First-principles data

compound, space group, theory, formation energy per atom [eV per atom]
tetragonal Sr2MgGa4Al3, P-4m2, DFT-r2SCAN, -0.41
green phase BaYb2CuO5, -, DFT-r2SCAN, -2.76
LiFeP3O9, P212121, r2SCAN+U, -2.39
Li2MgPuSe4, P2/m, DFT-r2SCAN, -1.50
monoclinic Cs2Hg2ThS5, P2/c, r2SCAN+rVV10, -1.30
Ca2CeMoO6, P21/c, r2SCAN+U, -3.04
monoclinic Fe3Ge4, C2/m, DFT-r2SCAN, 0.05
trigonal Cs2NaAlBr6, P-3m1, r2SCAN+rVV10, -1.73